Simulation summary

* gas-phase dissociation Fe(C4H6)⁺ → Fe⁺ + 1,3-C4H6, ligand: butadiene: ωB97M-V//ωB97X-D3(BJ) (remark: not checked against measurements; a ground state's spin is unsure) energy change on dissociation at 0 K 2.57 eV
* breakup of the free negative ion SiH(NCO)⁻ into Si(NCO)⁻ and H fragments: ωB97M-V//ωB97X-D3(BJ) (remark: not checked against measurements) energy change on dissociation at 0 K 3.08 eV
* gas-phase dissociation Sn(tBu)(NMe2)3⁺ → Sn(tBu)(NMe2)2 + NMe2⁺: ωB97M-V//ωB97X-D3(BJ) (remark: not checked against measurements; a ground state's spin is unsure; the ion is taken intact, though it has a lower isomer) energy change on dissociation at 0 K 4.42 eV
* the gas-phase dissociation GaI2⁻ → GaI⁻ + I: ωB97M-V//ωB97X-D3(BJ) (remark: not checked against measurements) energy change on dissociation at 0 K 3.66 eV
* gas-phase dissociation SnCl2(py)⁺ → SnCl(py) + Cl⁺, py: pyridine: ωB97M-V//ωB97X-D3(BJ) (remark: not checked against measurements) energy change on dissociation at 0 K 8.92 eV
* gas-phase dissociation TaCl(NMe2)⁺ → TaCl⁺ + NMe2: ωB97M-V//ωB97X-D3(BJ) (remark: not checked against measurements; a ground state's spin is unsure) energy change on dissociation at 0 K 5.07 eV
* gas-phase dissociation PCl2(OtBu)⁺ → PCl(OtBu)⁺ + Cl: ωB97M-V//ωB97X-D3(BJ) (remark: not checked against measurements) energy change on dissociation at 0 K 1.65 eV
* gas-phase dissociation CH3C≡CH⁺ → CH3CC⁺ (rearranged) + H, parent molecule: propyne: ωB97M-V//ωB97X-D3(BJ) (remark: not checked against measurements) energy change on dissociation at 0 K 4.09 eV
* gas-phase dissociation ZnMe(NMe2)⁻ → ZnMe + NMe2⁻: ωB97M-V//ωB97X-D3(BJ) (remark: not checked against measurements; the ion is at best metastable) energy change on dissociation at 0 K 2.16 eV
* gas-phase dissociation Zn(acac)⁺ → Zn⁺ + acac, acac: acetylacetonato: ωB97M-V//ωB97X-D3(BJ) (remark: not checked against measurements) energy change on dissociation at 0 K 4.29 eV
* SH⁻ loss from B(SH)2⁻ to form B(SH) in the gas phase: ωB97M-V//ωB97X-D3(BJ) (remark: not checked against measurements) energy change on dissociation at 0 K 2.23 eV
* the gas-phase dissociation SiCl2⁺ → SiCl + Cl⁺: ωB97M-V//ωB97X-D3(BJ) (remark: not checked against measurements) energy change on dissociation at 0 K 7.90 eV